First-principles data

Compound; Space group; Case; Method; Remark; Result
KNbO3; P4mm; +1.6% uniaxial strain along [100]; CHGNet 0.3.0+D3(BJ) (machine-learned potential); -; "E(ε) − E(0) 2.448 meV/atom; uniaxial stress (+ tensile, − compressive) 3.692 GPa"
A15 Nb3Au; -; uniaxial strain ∥ [111]: -1%; DFT-PBEsol; -; "E(ε) − E(0) 0.748 meV/atom; uniaxial stress (+ tensile, − compressive) -1.372 GPa"
Si3Ge2Sn; P3m1, no. 156; ε_biax = +0.5% in the (0001) plane; WC; -; "E(ε) − E(0) 0.591 meV/atom; average in-plane stress (σxx + σyy)/2 (tensile > 0) 0.817 GPa"
wurtzite ZnSe; P63mc; +0.8% uniaxial strain along [0001]; DFT (LDA); -; "E(ε) − E(0) 0.453 meV/atom; uniaxial stress (+ tensile, − compressive) 0.825 GPa"
Pb2BiTaO6; Amm2, no. 38; ε_biax = -0.75% in the (001) plane; PET-OMat-S (machine-learned potential); -; "E(ε) − E(0) 0.624 meV/atom; average in-plane stress (σxx + σyy)/2 (tensile > 0) -0.725 GPa"
Ni3Fe; C2/m, no. 12; ε_biax = +1% in the (001) plane; MACE-MPA-0 (machine-learned potential); -; "E(ε) − E(0) 1.908 meV/atom; average in-plane stress (σxx + σyy)/2 (tensile > 0) 2.675 GPa"
rubidium molybdate; C2/m, no. 12; uniaxial strain ∥ [100]: +2.25%; PBEsol0; doubtful: it includes the strain energy of another functional's geometry; E(ε) − E(0) 1.306 meV/atom
Ga2AlSb3; Pm, no. 6; uniaxial strain ∥ [001]: -1%; DFT (r2SCAN); -; "E(ε) − E(0) 0.959 meV/atom; uniaxial stress (+ tensile, − compressive) -1.032 GPa"